ZnSiN2 [R-3m], +1% uniaxial strain along [0001]; PBEsol on HSE06 bands + spin-orbit coupling; spherically averaged electron mobility μ_n (300 K) 118.9 cm²/Vs; μ_e along the stress axis at 300 K 131.0 cm²/Vs; μ_n (⊥ stress, avg., 300 K) 112.9 cm²/Vs
GeMg₂P₄Si [I4̄, no. 82]; PET-OMat-S (machine-learned potential); elastic tensor component C44 47.34 GPa; Poisson's ratio (Hill) 0.289; longitudinal wave speed c_L in a polycrystal 6.528 km s⁻¹; v_t (polycrystal) 3.555 km s⁻¹; Debye temperature derived from elastic moduli 422.1 K
BCRh₆Sm₂ [Fm3̄m, no. 225]; r2SCAN (remark: doubtful: the cell isn't fully relaxed); V/N 14.9 Å³/atom
Ru₄V₃Zr [Im3̄m, no. 229]; AM05; computed band gap E_g 0.00 eV
Nb₄Rh₄SbSn₃ [P4̄3m, no. 215]; r2SCAN; crystallographic density D_x 8.923 g cm⁻³; mean NN distance 2.663 Å; length of lattice vector a 6.168 Å; average Sn-site bond length (4 nearest neighbors) 2.680 Å
LiLa2CuO2Te2 [P-4m2]; PBEsol; elastic tensor component C13 45.48 GPa; elastic tensor component C33 79.98 GPa; elastic tensor component C44 37.30 GPa; Poisson's ratio (Hill) 0.262; longitudinal wave speed c_L in a polycrystal 4.238 km s⁻¹; v_t (polycrystal) 2.405 km s⁻¹
Ca₃O₄Zn [Cmmm, no. 65], uniaxial strain ε = -2.4% along [001]; HSE06; computed band gap E_g 4.60 eV
AlGaS₆Zn₃ [R3m, no. 160]; LDA; V/N 18.6 Å³/atom
Cd₂MgO₄Zn [R3m, no. 160]; optB86b-vdW; computed smallest valence-to-conduction band gap at the same k-point 0.239 eV
BeTe₄Zn₃ [P4̄3m, no. 215], (001) in-plane biaxial strain of -1.5%; PBEsol; V/N 26.0 Å³/atom
OSc₂Ti [P6₃/mmc, no. 194]; HSE06; mean density of states in a window of roughly ±0.2 eV centred on E_F 0.572 states/eV per atom
lutetium pyrosilicate [Fd3̄m, no. 227]; OFR2; conduction-band effective mass 1.16 m_0
omega-titanium, uniaxial strain ε = -1.2% along [11̄00]; AM05; average Fermi velocity 2.255 10⁵ m/s
AsLaNPt [P4/nmm, no. 129]; r2SCAN; V/N 18.1 Å³/atom
N₄Ta₂VZr [P4mm, no. 99]; PBEsol (remark: not the ground state; doubtful); mean density of states in a window of roughly ±0.2 eV centred on E_F 0.584 states/eV per atom; isotropic shear modulus μ (Hill approximation) 127.7 GPa; E_VRH 337.6 GPa; elastic tensor component C11 504.9 GPa; elastic tensor component C12 268.1 GPa; elastic tensor component C13 204.9 GPa
AlIn₄N₂P₃ [Cm, no. 8]; HISS; computed band gap E_g 0.71 eV
Mg6HgS6Se [R3m]; PBEsol; reciprocal of the direction-averaged inverse hole effective mass 0.447 m_0; isotropic shear modulus μ (Hill approximation) 17.16 GPa; E_VRH 46.73 GPa; elastic tensor component C11 85.49 GPa; elastic tensor component C12 45.19 GPa
AsGe₂Hg₂Sb₃ [C2, no. 5]; N12; E_form 0.08 eV per atom
BiK₂O₆Ta [Fm3̄m, no. 225]; MS1; E_form -1.91 eV per atom
Hf₂N₃V₂ [Imm2, no. 44]; MACE-MPA-0 (machine-learned potential); E_form -1.22 eV per atom
MgHgGe2As4 [I-4]; r2SCAN; conduction-band effective mass 0.03 m_0
Rb2WOCl5 [I4mm]; HSEsol; computed band gap E_g 0.00 eV
Al4PNSb2 [P-4m2]; r2SCAN; mean density of states in a window of roughly ±0.2 eV centred on E_F 0.071 states/eV per atom
CaCu₂Ge₂Sc [P3̄m1, no. 164]; RPA@r2SCAN; E_form -0.57 eV per atom
CdGa₄P₄Se [R3m, no. 160], uniaxial strain ε = -1% along [0001]; GW (G0W0@PBE); computed smallest valence-to-conduction band gap at the same k-point 2.118 eV
CdSiAsP [I212121]; SOGGA (remark: doubtful: it includes the strain energy of another functional's geometry); E_form -0.11 eV per atom
Ag₂PbS₄Zn [I4̄, no. 82]; LDA; lowest ω_opt(Γ) (< 0 if imaginary) 33.96 cm^-1
NbW4 [I4/m]; HISS; mean density of states in a window of roughly ±0.2 eV centred on E_F 0.284 states/eV per atom
Ga₂SSe [P1, no. 1]; LDA; enthalpy of mixing ΔH_mix from the R3̄m end members GaS and GaSe 3.038 meV/atom
Ga2AlPAs2 [Cm]; r2SCAN; length of lattice vector a 13.13 Å; b lattice parameter 3.959 Å; c 5.599 Å; crystallographic density D_x 4.379 g cm⁻³; mean NN distance 2.396 Å; β (conventional cell) 115.2 deg
BaFNaSe [P4/nmm, no. 129]; r2SCAN+D3(BJ)-ATM; V/N 23.9 Å³/atom
AgCuSi₂Sr [I4̄m2, no. 119]; PBEsol; elastic tensor component C33 158.9 GPa; elastic tensor component C44 60.76 GPa; unscreened plasma energy averaged over polarisation directions 5.528 eV; intraband plasma energy for polarisation parallel to the basal plane 5.170 eV; intraband plasma energy for polarisation parallel to the c axis 6.183 eV; orientationally averaged ρλ figure of merit 13.51 10⁻¹⁶ Ω m²